With r2SCAN, from the elastic constants, we obtain for PdMgLa2O6 (P2_1/c) a vL (polycrystal) of 6.12 km s⁻¹, a S-wave velocity VS of the polycrystalline aggregate of 3.35 km s⁻¹ and an elastic Debye temperature of 479 K.

With r2SCAN, from the elastic constants, we obtain for indium titanate (Pnma) a vL (polycrystal) of 6.84 km s⁻¹, a S-wave velocity VS of the polycrystalline aggregate of 3.61 km s⁻¹ and an elastic Debye temperature of 526 K.

With r2SCAN+rVV10, from the elastic constants, we obtain for ordered CaTe0.25Se0.75 (R3m) a vL (polycrystal) of 3.61 km s⁻¹, a S-wave velocity VS of the polycrystalline aggregate of 1.12 km s⁻¹ and an elastic Debye temperature of 109 K.

Calculations on ZnBeTe2 (I-42d) with r2SCAN, from the elastic constants yield a vL (polycrystal) of 4.27 km s⁻¹, a S-wave velocity VS of the polycrystalline aggregate of 2.47 km s⁻¹ and an elastic Debye temperature of 275 K.

With r2SCAN, from the elastic constants, we obtain for Ag3LiO4 (P-43n) a vL (polycrystal) of 4.80 km s⁻¹, a S-wave velocity VS of the polycrystalline aggregate of 1.80 km s⁻¹ and an elastic Debye temperature of 254 K.

Calculations on VLi2F4 (Imma) with r2SCAN+U, from the elastic constants yield a vL (polycrystal) of 5.58 km s⁻¹, a S-wave velocity VS of the polycrystalline aggregate of 2.90 km s⁻¹ and an elastic Debye temperature of 439 K.

With r2SCAN, from the elastic constants, we obtain for Ni3Ge2 (R-3m) a vL (polycrystal) of 5.63 km s⁻¹, a S-wave velocity VS of the polycrystalline aggregate of 3.00 km s⁻¹ and an elastic Debye temperature of 424 K.

With r2SCAN, from the elastic constants, we obtain for GaSiO3 (P-31m) a vL (polycrystal) of 7.90 km s⁻¹, a S-wave velocity VS of the polycrystalline aggregate of 4.33 km s⁻¹ and an elastic Debye temperature of 614 K.

With r2SCAN+rVV10, from the elastic constants, we obtain for Bi2Sb2Te3Se3 (R3m) a vL (polycrystal) of 2.90 km s⁻¹, a S-wave velocity VS of the polycrystalline aggregate of 1.69 km s⁻¹ and an elastic Debye temperature of 171 K.

With r2SCAN, from the elastic constants, we obtain for SmScO3 (Pnma) a vL (polycrystal) of 6.82 km s⁻¹, a S-wave velocity VS of the polycrystalline aggregate of 3.75 km s⁻¹ and an elastic Debye temperature of 532 K.

With r2SCAN, from the elastic constants, we obtain for Tm3B5O12 (Pmna) a vL (polycrystal) of 7.41 km s⁻¹, a S-wave velocity VS of the polycrystalline aggregate of 4.25 km s⁻¹ and an elastic Debye temperature of 672 K.

With r2SCAN+U, from the elastic constants, we obtain for Ni4SrO8 (R-3m) a vL (polycrystal) of 6.19 km s⁻¹, a S-wave velocity VS of the polycrystalline aggregate of 3.42 km s⁻¹ and an elastic Debye temperature of 461 K.

Calculations on Ga2InN3 (Cmc2_1) with r2SCAN, from the elastic constants yield a vL (polycrystal) of 6.76 km s⁻¹, a S-wave velocity VS of the polycrystalline aggregate of 3.73 km s⁻¹ and an elastic Debye temperature of 531 K.

With r2SCAN+U, from the elastic constants, we obtain for NiWO4 (P2/c) a vL (polycrystal) of 5.89 km s⁻¹, a S-wave velocity VS of the polycrystalline aggregate of 3.07 km s⁻¹ and an elastic Debye temperature of 459 K.

Calculations on Zn2MgSe3 (Cc) with r2SCAN, from the elastic constants yield a vL (polycrystal) of 4.50 km s⁻¹, a S-wave velocity VS of the polycrystalline aggregate of 2.32 km s⁻¹ and an elastic Debye temperature of 266 K.

With r2SCAN+U, from the elastic constants, we obtain for V2HfO6 (C2/m) a vL (polycrystal) of 5.08 km s⁻¹, a S-wave velocity VS of the polycrystalline aggregate of 2.84 km s⁻¹ and an elastic Debye temperature of 360 K.